Calculations on PbCd2NpO6 (R3) with r²SCAN shifted to the HSE06 gap yield a lowest photon energy with direct absorption coefficient α$_{dir}$ ≥ 1 μm⁻¹ of 2.99 eV, a calculated excess of the optical onset over the energy gap of 0.08 eV, a lowest photon energy with direct absorption coefficient α$_{dir}$ ≥ 10 μm⁻¹ of 3.14 eV, a direct absorption coefficient at 589 nm of 0.00 per μm and an ideal PCE at 0.5 μm absorber thickness (direct transitions only) of 4.6 %.

With r²SCAN shifted to the HSE06 gap, we obtain for PbZrGeO$_5$ (C2/c, No. 15) a lowest photon energy with direct absorption coefficient α$_{dir}$ ≥ 1 μm⁻¹ of 4.67 eV, a calculated excess of the optical onset over the energy gap of 0.35 eV, a lowest photon energy with direct absorption coefficient α$_{dir}$ ≥ 10 μm⁻¹ of 5.25 eV, a direct absorption coefficient at 589 nm of 0.00 per μm and an ideal PCE at 0.5 μm absorber thickness (direct transitions only) of 0.0 %.

Calculations on NiPuF$_6$ (R$\bar{3}$, No. 148) with r²SCAN+U shifted to the HSE06 gap yield a lowest photon energy with direct absorption coefficient α$_{dir}$ ≥ 1 μm⁻¹ of 3.82 eV, a calculated excess of the optical onset over the energy gap of 0.25 eV, a lowest photon energy with direct absorption coefficient α$_{dir}$ ≥ 10 μm⁻¹ of 5.16 eV, a direct absorption coefficient at 589 nm of 0.00 per μm and an ideal PCE at 0.5 μm absorber thickness (direct transitions only) of 0.2 %.

With r²SCAN shifted to the HSE06 gap+SOC, we obtain for CaPb$_2$Cl$_6$ (P4$_2$/mnm, No. 136) a lowest photon energy with direct absorption coefficient α$_{dir}$ ≥ 1 μm⁻¹ of 3.93 eV, a calculated excess of the optical onset over the energy gap of 0.15 eV, a lowest photon energy with direct absorption coefficient α$_{dir}$ ≥ 10 μm⁻¹ of 4.18 eV, a direct absorption coefficient at 589 nm of 0.00 per μm and an ideal PCE at 0.5 μm absorber thickness (direct transitions only) of 0.0 %.

With r²SCAN+rVV10 shifted to the HSE06 gap, we obtain for RbNaAt$_2$ (R$\bar{3}$m, No. 166) a lowest photon energy with direct absorption coefficient α$_{dir}$ ≥ 1 μm⁻¹ of 3.63 eV, a calculated excess of the optical onset over the energy gap of 0.02 eV, a lowest photon energy with direct absorption coefficient α$_{dir}$ ≥ 10 μm⁻¹ of 4.55 eV, a direct absorption coefficient at 589 nm of 0.00 per μm and an ideal PCE at 0.5 μm absorber thickness (direct transitions only) of 0.7 %.

With r²SCAN+rVV10 shifted to the HSE06 gap, we obtain for K$_2$SrMgBr$_6$ (P2$_1$/c, No. 14) a lowest photon energy with direct absorption coefficient α$_{dir}$ ≥ 1 μm⁻¹ of 5.66 eV, a calculated excess of the optical onset over the energy gap of 0.04 eV, a lowest photon energy with direct absorption coefficient α$_{dir}$ ≥ 10 μm⁻¹ of 6.30 eV, a direct absorption coefficient at 589 nm of 0.00 per μm and an ideal PCE at 0.5 μm absorber thickness (direct transitions only) of 0.0 %.

With r²SCAN shifted to the HSE06 gap, we obtain for CaPmReN$_4$ (P2$_1$/m, No. 11) (remark: 4f levels left out) a lowest photon energy with direct absorption coefficient α$_{dir}$ ≥ 1 μm⁻¹ of 3.53 eV, a calculated excess of the optical onset over the energy gap of 0.47 eV, a lowest photon energy with direct absorption coefficient α$_{dir}$ ≥ 10 μm⁻¹ of 3.81 eV, a direct absorption coefficient at 589 nm of 0.00 per μm and an ideal PCE at 0.5 μm absorber thickness (direct transitions only) of 1.4 %.

Calculations on Mg2IBr3 (P-3m1) with r²SCAN+rVV10 shifted to the HSE06 gap yield a lowest photon energy with direct absorption coefficient α$_{dir}$ ≥ 1 μm⁻¹ of 5.29 eV, a calculated excess of the optical onset over the energy gap of 0.03 eV, a lowest photon energy with direct absorption coefficient α$_{dir}$ ≥ 10 μm⁻¹ of 6.04 eV, a direct absorption coefficient at 589 nm of 0.00 per μm and an ideal PCE at 0.5 μm absorber thickness (direct transitions only) of 0.0 %.

Calculations on K$_2$ThSb$_2$O$_6$ (P$\bar{3}$m1, No. 164) with r²SCAN+rVV10 shifted to the HSE06 gap yield a lowest photon energy with direct absorption coefficient α$_{dir}$ ≥ 1 μm⁻¹ of 4.68 eV, a calculated excess of the optical onset over the energy gap of 0.26 eV, a lowest photon energy with direct absorption coefficient α$_{dir}$ ≥ 10 μm⁻¹ of 4.70 eV, a direct absorption coefficient at 589 nm of 0.00 per μm and an ideal PCE at 0.5 μm absorber thickness (direct transitions only) of 0.0 %.

Calculations on C$_8$H$_8$Cl$_2$CuN$_4$O$_8$ (C2/c, No. 15) with r²SCAN+rVV10 shifted to the HSE06 gap yield a lowest photon energy with direct absorption coefficient α$_{dir}$ ≥ 1 μm⁻¹ of 3.91 eV, a calculated excess of the optical onset over the energy gap of 0.02 eV, a lowest photon energy with direct absorption coefficient α$_{dir}$ ≥ 10 μm⁻¹ of 3.91 eV, a direct absorption coefficient at 589 nm of 0.00 per μm and an ideal PCE at 0.5 μm absorber thickness (direct transitions only) of 0.1 %.

With r²SCAN+rVV10 shifted to the HSE06 gap, we obtain for C$_7$H$_9$NO$_3$ (P2$_1$2$_1$2$_1$, No. 19) a lowest photon energy with direct absorption coefficient α$_{dir}$ ≥ 1 μm⁻¹ of 4.03 eV, a calculated excess of the optical onset over the energy gap of 0.01 eV, a lowest photon energy with direct absorption coefficient α$_{dir}$ ≥ 10 μm⁻¹ of 4.08 eV, a direct absorption coefficient at 589 nm of 0.00 per μm and an ideal PCE at 0.5 μm absorber thickness (direct transitions only) of 0.0 %.

Calculations on Na$_2$CoU$_2$(C$_2$O$_4$)$_6$·4H$_2$O (P$\bar{1}$, No. 2) with r²SCAN+U shifted to the HSE06 gap yield a lowest photon energy with direct absorption coefficient α$_{dir}$ ≥ 1 μm⁻¹ of 3.35 eV, a calculated excess of the optical onset over the energy gap of 0.10 eV, a lowest photon energy with direct absorption coefficient α$_{dir}$ ≥ 10 μm⁻¹ of 5.47 eV, a direct absorption coefficient at 589 nm of 0.00 per μm and an ideal PCE at 0.5 μm absorber thickness (direct transitions only) of 1.0 %.

With r²SCAN+U shifted to the HSE06 gap, we obtain for Mo$_2$P$_4$O$_{15}$ (P2$_1$/c, No. 14) a lowest photon energy with direct absorption coefficient α$_{dir}$ ≥ 1 μm⁻¹ of 3.38 eV, a calculated excess of the optical onset over the energy gap of 0.00 eV, a lowest photon energy with direct absorption coefficient α$_{dir}$ ≥ 10 μm⁻¹ of 4.87 eV, a direct absorption coefficient at 589 nm of 0.00 per μm and an ideal PCE at 0.5 μm absorber thickness (direct transitions only) of 0.8 %.

With r²SCAN+U shifted to the HSE06 gap, we obtain for potassium nickel trichloride (P6$_3$cm, No. 185) a lowest photon energy with direct absorption coefficient α$_{dir}$ ≥ 1 μm⁻¹ of 4.53 eV, a calculated excess of the optical onset over the energy gap of 0.06 eV, a lowest photon energy with direct absorption coefficient α$_{dir}$ ≥ 10 μm⁻¹ of 4.71 eV, a direct absorption coefficient at 589 nm of 0.00 per μm and an ideal PCE at 0.5 μm absorber thickness (direct transitions only) of 0.0 %.

Calculations on MgCl$_2$·10H$_2$O (C2/m, No. 12) with r²SCAN+rVV10 shifted to the HSE06 gap yield a lowest photon energy with direct absorption coefficient α$_{dir}$ ≥ 1 μm⁻¹ of 6.62 eV, a calculated excess of the optical onset over the energy gap of 0.08 eV, a lowest photon energy with direct absorption coefficient α$_{dir}$ ≥ 10 μm⁻¹ of 7.61 eV, a direct absorption coefficient at 589 nm of 0.00 per μm and an ideal PCE at 0.5 μm absorber thickness (direct transitions only) of 0.0 %.

Calculations on KNpVBr$_6$ (P$\bar{3}$1c, No. 163) with r²SCAN+U+rVV10 shifted to the HSE06 gap yield a lowest photon energy with direct absorption coefficient α$_{dir}$ ≥ 1 μm⁻¹ of 4.33 eV, a calculated excess of the optical onset over the energy gap of 0.58 eV, a lowest photon energy with direct absorption coefficient α$_{dir}$ ≥ 10 μm⁻¹ of 4.97 eV, a direct absorption coefficient at 589 nm of 0.00 per μm and an ideal PCE at 0.5 μm absorber thickness (direct transitions only) of 0.1 %.